{"formula": "ScRu2RhC", "sg": "P4/mmm", "xc": "r2SCAN", "enthalpy of formation [eV atom⁻¹]": -0.4}
{"formula": "C11H11NO2", "sg": "No. 4", "xc": "r2SCAN+rVV10", "enthalpy of formation [eV atom⁻¹]": -0.2}
{"formula": "Ba2Pd3AuSb4", "sg": "No. 115", "xc": "r2SCAN+rVV10", "enthalpy of formation [eV atom⁻¹]": -0.8}
{"formula": "PmRhTe", "sg": "No. 216", "xc": "r2SCAN", "enthalpy of formation [eV atom⁻¹]": -1.2}
{"formula": "KCu2TeCl8", "sg": "No. 2", "xc": "r2SCAN+rVV10", "enthalpy of formation [eV atom⁻¹]": -1.0}
{"formula": "NaNiScF6", "sg": "No. 163", "xc": "r2SCAN+U", "enthalpy of formation [eV atom⁻¹]": -3.3}
{"formula": "Mn2Pt5Zn", "sg": "Pbam", "xc": "r2SCAN", "enthalpy of formation [eV atom⁻¹]": -0.6}
{"formula": "CaAgAu2Zn4", "sg": "No. 166", "xc": "r2SCAN", "enthalpy of formation [eV atom⁻¹]": -0.3}
{"formula": "Na2NiNpO6", "sg": "No. 139", "xc": "r2SCAN+U", "enthalpy of formation [eV atom⁻¹]": -1.9}
{"formula": "Ba2SiAsP", "sg": "No. 59", "xc": "r2SCAN+rVV10", "enthalpy of formation [eV atom⁻¹]": -1.0}
{"formula": "ordered Cs0.75K0.25H", "sg": "No. 65", "xc": "r2SCAN+rVV10", "enthalpy of formation [eV atom⁻¹]": -0.3}
{"formula": "Y3Ni2Al9", "sg": "No. 71", "xc": "r2SCAN", "enthalpy of formation [eV atom⁻¹]": -0.5}